DFT results

Crystal & Symmetry & Theory & Maximum local spin moment [μ_B] \\
\hline
LiMnCl6 & C2/m & DFT-HSE06 & 3.266 \\